First-principles data

MACE-MPA-0 (machine-learned potential) predicts that TiMoN2 (P-3m1) has a V/N of 9.9 Å^3/atom.